{"compound": "Bi3SbSeTe5", "system": "2D form", "method": "HSE06@PBE", "calculated widest gap near the Fermi level [eV]": 1.253, "calculated gap between filled and empty levels [eV]": 1.253}
{"compound": "PbCdSSe", "space_group": "R3m, #160", "system": "(11-20) surface plane, 10.6 Å film", "method": "BLYP", "electron affinity [eV]": 3.26}
{"compound": "InGaPAs", "space_group": "R3m, #160", "system": "In_As⁰, 28-atom cell, from the pure elements", "method": "PBEsol", "remark": "doubtful: it includes the strain energy of another functional's geometry", "formation energy [eV]": 2.32}
{"compound": "MgZnSi2O6", "space_group": "R3, #146", "system": "Ga_Si (site 2 of 2), 25% Ga", "method": "PBE", "lattice constant a [Å]": 4.873, "lattice constant c [Å]": 13.86, "mean distance from the doped site to its 6 nearest neighbours [Å]": 1.981, "change in volume per atom [%]": 3.273}
{"compound": "scheelite-type PbWO4", "space_group": "I41/a, #88", "system": "(001) surface plane, 8.9 Å film", "method": "PBE0@PBE", "electron affinity [eV]": 3.13}
{"compound": "hcp Co", "space_group": "P63/mmc, #194", "method": "PW91", "density of states within about 0.2 eV of the Fermi level [states/eV per atom]": 0.911, "mean Fermi velocity [10⁵ m/s]": 3.329, "spin polarisation near the Fermi level [%]": -65.09, "largest spin moment on one atom [μB]": 1.568, "experiment": "ordered moment = 1.72 μB (for Co, 0 K, neutron diffraction)"}
{"compound": "WSeS", "space_group": "C2/m, #12", "system": "2D form, 3 layers", "method": "PBE", "electron affinity [eV]": 3.83}
{"compound": "In4SnPb3", "space_group": "I-42m", "method": "rev-vdW-DF2", "remark": "doubtful: it includes the strain energy of another functional's geometry", "energy of mixing from InSn and InPb in the I-4m2 structure [meV/atom]": -5.329}